Simulation summary

- Sr2RhZn [Amm2]: PBEsol bulk modulus K 34 GPa
- Hg₂In₃Li₃Te₈ [P4̄, tetragonal]: SevenNet-l3i5 (machine-learned potential) bulk modulus K 26 GPa
- VCoSi [F-43m]: LDA bulk modulus K 222 GPa
- NScZr₃ [Pm3̄m, cubic]: PBEsol bulk modulus K 133 GPa
- P₂Sb₂TaTi₃ [P3m1, trigonal]: PET-OMat-S (machine-learned potential) bulk modulus K 119 GPa
- Au₄CdSc [F4̄3m, cubic]: HSE06 bulk modulus K 119 GPa
- Hg₄S₅Se₃Zn₄ [P1, triclinic]: Stillinger-Weber (force field) bulk modulus K 70 GPa
- CuAl2AsS2 [I-4m2]: N12 bulk modulus K 82 GPa
- Pb₄SSr₂Te₅ [C2/m, monoclinic]: PBEsol bulk modulus K 43 GPa
- As₂BrHSr₄ [R3̄m, rhombohedral]: PET-OMAD-S+D3(BJ) (machine-learned potential) bulk modulus K 31 GPa
- Ba₂Cl₆RbTl [R3, rhombohedral]: PBEsol bulk modulus K 18 GPa
- Al₂InN₄Sc [P2/m, monoclinic]: PBEsol bulk modulus K 223 GPa
- GaAl5N5Sb [R3]: PET-OMAD-S (machine-learned potential) bulk modulus K 139 GPa
- BCK [P6̄m2, hexagonal]: PBEsol bulk modulus K 126 GPa
- BaScZn4 [Pmmm]: HSE06 bulk modulus K 42 GPa
- Ni6Cu2C [Fm-3m]: PBEsol bulk modulus K 222 GPa
- BaAg2S2 [I4/mmm]: PBEsol bulk modulus K 65 GPa
- hR24-tungsten triboride [R3̄m, rhombohedral]: PBEsol bulk modulus K 300 GPa
- LiNa₂Nb₃O₆ [Cm, monoclinic]: PBEsol bulk modulus K 147 GPa
- Zr4CN3 [Pmmm]: r2SCAN bulk modulus K 255 GPa
- RhSiSr [P4/nmm, tetragonal]: HSE06 bulk modulus K 40 GPa
- BaCu2Si [Pmmn]: HSE06 bulk modulus K 56 GPa
- Al₄CoIrNi₂ [Pmmm, orthorhombic]: PBEsol bulk modulus K 195 GPa
- AgMoTaW [Pm, monoclinic]: PET-OMat-S (machine-learned potential) bulk modulus K 185 GPa
- CdHg3Zn4Se8 [P3m1]: PBEsol bulk modulus K 56 GPa
- molybdenum (Mo) [Fddd, orthorhombic]: PBEsol bulk modulus K 263 GPa; vs measured: Mo (bcc, Im-3m): bulk modulus 262 GPa (single crystal, 300 K, adiabatic)
- Mn₂Pt₃ [I4/mmm, tetragonal]: PET-OMat-S (machine-learned potential) (remark: not the ground state) bulk modulus K 160 GPa
- AsGaIn₂Sb₂ [P4̄m2, tetragonal]: PBEsol bulk modulus K 49 GPa
- Sc3Au2Zn [P4/mmm]: HSE06 bulk modulus K 98 GPa
- CaLaCu [Cmcm]: SevenNet-l3i5 (machine-learned potential) bulk modulus K 32 GPa
- Cu₂MgSr [R3m, rhombohedral]: SevenNet-l3i5 (machine-learned potential) bulk modulus K 35 GPa
- H₄OY₂ [R3̄m, rhombohedral]: HSEsol bulk modulus K 116 GPa